First-principles data

Within r2SCAN+rVV10, Rb$_{3}$Nb$_{2}$AsSe$_{11}$ [#9] is found to have an energy spacing of the two uppermost valence bands of 0.00 eV.